Calculated properties

| Formula | Space group | Case | Functional | Modulus of the Burgers vector for this slip [Å] |
|---|---|---|---|---|
| NiSi2 | Fm-3m | slip by 1/2[1-10] on (111), between atomic planes 0.78 Å apart, between its closer planes | DFT-r2SCAN | 3.809 |
| palladium (Pd) | #225 | 1/6[11-2](111) slip, 2% in-plane biaxial tension (strain) | DFT-r2SCAN | 1.628 |
| elemental silicon (Si) | #227 | 1/6[11-2](111) slip, glide set, hole-doped to 2×10²⁰ h⁺/cm³ | DFT-r2SCAN | 2.223 |
| zirconium(IV) carbide (ZrC) | #225 | 1/2[1-10](111) slip | DFT-r2SCAN | 3.332 |